* C16H15NO5 [P21]: HSE calculated smallest direct band-gap energy Eg,dir 4.22 eV, calculated band-gap energy (incl. SOC) 4.19 eV
* RhZrMg [P4/nmm]: r²SCAN unscreened Drude plasma energy 3.59 eV, unscreened plasma energy (minimum over polarisation directions) 2.85 eV, position of the lowest plasmon resonance 11.79 eV, opaque-surface solar absorptance α_sol 43 %, daylight transmittance of a 10 nm film 19 %, spectral width of the indefinite-permittivity range 0.00 eV
* Ga3CoCa [I4mm]: r²SCAN mean atomic volume 18 Å3/atom
* InZn2IrBa [P4/mmm]: r²SCAN L* value 70, CIELAB a* -1, b* value -6, chroma C* 6